Computed values

[r2SCAN] Cu2Pd2Ce2LaSi4 (space group Immm, #71): electronic density of states at the Fermi level N(E_F) = 0.78 per eV per atom
[r2SCAN] Ga7Pd5Y (space group Imm2, #44): electronic density of states at the Fermi level N(E_F) = 0.33 per eV per atom
[r2SCAN] Ni3CoCr (space group P2_1/m, #11): electronic density of states at the Fermi level N(E_F) = 0.95 per eV per atom
[r2SCAN+rVV10] Au2Ba2SbAs (space group P-6m2, #187): electronic density of states at the Fermi level N(E_F) = 0.057 per eV per atom
[r2SCAN+U] Ta2PuRb2O7 (space group I4/mmm, #139): electronic density of states at the Fermi level N(E_F) = 0.34 per eV per atom
[r2SCAN] SrLa2Zn (space group P4mm): electronic density of states at the Fermi level N(E_F) = 0.94 per eV per atom
[r2SCAN] PdCoNb2 (space group P4/mmm, #123): electronic density of states at the Fermi level N(E_F) = 0.67 per eV per atom
[r2SCAN] AuPd6Fe2 (space group C2/m, #12): electronic density of states at the Fermi level N(E_F) = 0.63 per eV per atom
[r2SCAN] Fe2Mn3Ge3 (space group P6_3/mcm, #193): electronic density of states at the Fermi level N(E_F) = 0.44 per eV per atom
[r2SCAN] Tl3AgBa2 (space group Cm, #8): electronic density of states at the Fermi level N(E_F) = 0.60 per eV per atom
[r2SCAN] AlTi4C2Se (space group P-6m2, #187): electronic density of states at the Fermi level N(E_F) = 0.23 per eV per atom
[r2SCAN] Ga3Pt5La2 (space group Ibam, #72): electronic density of states at the Fermi level N(E_F) = 0.52 per eV per atom
[r2SCAN] Ag5Y6Ge (space group Cmmm, #65): electronic density of states at the Fermi level N(E_F) = 0.60 per eV per atom
[r2SCAN] Al8Zr3Sc (space group P3m1, #156): electronic density of states at the Fermi level N(E_F) = 0.45 per eV per atom
[r2SCAN] BiPd6Ba2As (space group R-3m, #166): electronic density of states at the Fermi level N(E_F) = 0.53 per eV per atom
[r2SCAN+rVV10] Y4InAsTe2 (space group P2/m): electronic density of states at the Fermi level N(E_F) = 0.24 per eV per atom
[r2SCAN] AuRhBa2 (space group P2_1/m, #11): electronic density of states at the Fermi level N(E_F) = 0.15 per eV per atom
[r2SCAN] IrMg2Si2 (space group P4/mbm, #127): electronic density of states at the Fermi level N(E_F) = 0.13 per eV per atom
[r2SCAN] Rh2Ni5V2 (space group P-1, #2): electronic density of states at the Fermi level N(E_F) = 0.92 per eV per atom
[r2SCAN] V6WCr (space group Cmmm): electronic density of states at the Fermi level N(E_F) = 1.22 per eV per atom
[r2SCAN] Sn7Ca (space group Fm-3m, #225): electronic density of states at the Fermi level N(E_F) = 0.36 per eV per atom
[r2SCAN] Hf6C5 (space group C2/m, #12): electronic density of states at the Fermi level N(E_F) = 0.21 per eV per atom
[r2SCAN] PtPdCo (space group Cmcm, #63): electronic density of states at the Fermi level N(E_F) = 0.67 per eV per atom
[r2SCAN] Ir3Y2Si5 (space group Ibam, #72): electronic density of states at the Fermi level N(E_F) = 0.33 per eV per atom
[r2SCAN] Ni10MgLa (space group Pmmm, #47): electronic density of states at the Fermi level N(E_F) = 0.80 per eV per atom
[r2SCAN+rVV10] Pd5Te8Se2 (space group Cm, #8): electronic density of states at the Fermi level N(E_F) = 0.43 per eV per atom
[r2SCAN] GaRu5Sc2B2 (space group P4/mbm, #127): electronic density of states at the Fermi level N(E_F) = 0.77 per eV per atom
[r2SCAN] RuMnTa6 (space group I4/mmm, #139): electronic density of states at the Fermi level N(E_F) = 0.49 per eV per atom
[r2SCAN] RhFeAs4 (space group P2/m, #10): electronic density of states at the Fermi level N(E_F) = 0.28 per eV per atom
[r2SCAN] ScPdIn5 (space group P4/mmm): electronic density of states at the Fermi level N(E_F) = 0.38 per eV per atom
[r2SCAN] TaSc6O12 (space group R-3, #148): electronic density of states at the Fermi level N(E_F) = 0.43 per eV per atom
[r2SCAN+rVV10] Co3RhTe8 (space group C2/m): electronic density of states at the Fermi level N(E_F) = 0.44 per eV per atom